Simulation summary

[r²SCAN] spinel magnesium indium sulfide: bulk modulus K = 73 GPa